DFT results

formula & symmetry & theory & mean distance d_avg of the 4 nearest atoms from the W site [Å] \\
\hline
Ti₂W₂C₃ & C2/m & DFT-r2SCAN & 2.117 \\